Calculated properties

[AM05] Bi2Ni2HfSr in R3m, Al_Ni (4-fold site), 12.5% Al-doped: density of states within about 0.4 eV of the Fermi level = 0.355 states/eV per atom
[optB88-vdW] WGeSi in I4mm, Sb_Ge, 1 in every 9 substituted: density of states within about 0.4 eV of the Fermi level = 0.204 states/eV per atom
[PBE] GaTlCo4Mn2 in R-3m, Li_Mn, 1 in every 8 substituted (remark: doubtful): density of states within about 0.4 eV of the Fermi level = 0.871 states/eV per atom, spin polarisation near the Fermi level = 13.43 %
[r²SCAN] Al2NP in C222, O substituting for P, under +0.8% of biaxial strain in the (110) plane (on the ordered crystal's own axes), 1 in 8: density of states within about 0.4 eV of the Fermi level = 0.066 states/eV per atom
[r2SCAN+rVV10] HfZrSe2Te2 in P-3m1 (remark: doubtful): density of states within about 0.4 eV of the Fermi level = 0.216 states/eV per atom
[PBE+D3(BJ)] PdTaNbS6 in Cm, neutral Ta interstitial, 27-atom cell: density of states within about 0.4 eV of the Fermi level = 0.302 states/eV per atom
[r²SCAN] Ti8Si7Ge in C2/m, Ga substituting for Si (site 2 of 5), 1 in 14: density of states within about 0.4 eV of the Fermi level = 0.535 states/eV per atom
[r²SCAN] PbTaSe2 in P-6m2 (remark: doubtful): density of states within about 0.4 eV of the Fermi level = 0.367 states/eV per atom
[PBEsol] Al5Mo in P6322, Pb_Al (site 1 of 3), 1 in every 30 substituted: density of states within about 0.4 eV of the Fermi level = 0.212 states/eV per atom
[SCAN] ordered Sn0.25Si0.25Ge0.5 in P3m1: density of states within about 0.4 eV of the Fermi level = 0.057 states/eV per atom
[TPSS] Hf3Si2 in P4/mbm, Zr_Hf (6-fold site), 16.7% Zr-doped: density of states within about 0.4 eV of the Fermi level = 0.676 states/eV per atom
[PBE] NbWSi4 in C2/m, Ga substituting for Si (next to 2 Nb, 5 Si and 3 W), 8.33% Ga: density of states within about 0.4 eV of the Fermi level = 0.295 states/eV per atom
[PBE+D3(BJ)] Sn6Cu5Au in P-3m1, In_Sn (site 3 of 3), 16.7% In-doped: density of states within about 0.4 eV of the Fermi level = 0.334 states/eV per atom
[PBE] PtSeTe, Se_Pt⁰ (site 3 of 3) in a sheet, calculated in a cell of 36 atoms: density of states within about 0.4 eV of the Fermi level = 0.254 states/eV per atom
[PBEsol] Co in Fd-3m, Ni_Co (16-fold site), 1 in every 24 substituted: density of states within about 0.4 eV of the Fermi level = 1.259 states/eV per atom, spin polarisation near the Fermi level = -66.32 %, net spin moment of the cell = 39.88 μB, largest spin moment on one atom = 1.775 μB
[PBE] HfZrSe3Te in Pm, Nb substituting for Zr, 1 in 4 (remark: doubtful): density of states within about 0.4 eV of the Fermi level = 0.276 states/eV per atom
[vdW-DF2] PtSn2VS8 in P2 (remark: doubtful: the cell's symmetry or starting geometry may have kept it from a lower structure): density of states within about 0.4 eV of the Fermi level = 0.364 states/eV per atom
[r2SCAN+rVV10] InPd2La in P63/mmc, Pb_In, 1 in every 8 substituted: density of states within about 0.4 eV of the Fermi level = 0.506 states/eV per atom
[LDA] ScGe2InTe5 in P3m1 (remark: doubtful: the average over energy may be far from the value at the Fermi level itself, and can even change the other way): density of states within about 0.4 eV of the Fermi level = 0.370 states/eV per atom
[LDA] MoSnSe2S2 in Pm: density of states within about 0.4 eV of the Fermi level = 0.344 states/eV per atom
[rev-vdW-DF2] NbSi2 in P3212: density of states within about 0.4 eV of the Fermi level = 0.324 states/eV per atom
[PBE+D3(BJ)] TaMoS2Se2 in P3m1, Cl substituting for S (next to 3 Ta), 1 in 8: density of states within about 0.4 eV of the Fermi level = 0.257 states/eV per atom
[r²SCAN] β-Pt2Si: density of states within about 0.4 eV of the Fermi level = 0.186 states/eV per atom
[PBEsol] Pd3Pt2 in C2/m (remark: doubtful): density of states within about 0.4 eV of the Fermi level = 1.592 states/eV per atom
[PBE+D3(BJ)] WTaS3Se in P3m1, vanadium-for-Ta substitution, 1 in every 4 substituted: density of states within about 0.4 eV of the Fermi level = 0.339 states/eV per atom, spin polarisation near the Fermi level = -7.53 %, net spin moment of the cell = 1.377 μB, largest spin moment on one atom = 0.833 μB
[r²SCAN] Co4NbTi in F-43m, Co_Nb⁰, calculated in a cell of 24 atoms: density of states within about 0.4 eV of the Fermi level = 1.079 states/eV per atom, spin polarisation near the Fermi level = -23.31 %, largest spin moment on one atom = 1.784 μB
[vdW-DF-C09] Li3Mg3Ag2 in Amm2: density of states within about 0.4 eV of the Fermi level = 0.343 states/eV per atom
[PBE] NiCoSi4 in R-3m, neutral Ni-on-Co antisite, 24-atom cell: density of states within about 0.4 eV of the Fermi level = 0.194 states/eV per atom
[PBEsol] CaIrO3 in Cmcm, F substituting for O (5-fold site), 1 in 18: density of states within about 0.4 eV of the Fermi level = 0.467 states/eV per atom, spin polarisation near the Fermi level = -3.21 %, net spin moment of the cell = 1.381 μB, largest spin moment on one atom = 0.124 μB
[revPBE] MoNbN2 in P-6m2, C_N (next to 3 Mo and 3 Nb), 25% C-doped: density of states within about 0.4 eV of the Fermi level = 0.289 states/eV per atom
[rev-vdW-DF2] Hf3Ge4Si2 in C222: density of states within about 0.4 eV of the Fermi level = 0.379 states/eV per atom
[LDA] ZrHfCN in R3m, P_C, 1 in every 7 substituted: density of states within about 0.4 eV of the Fermi level = 0.243 states/eV per atom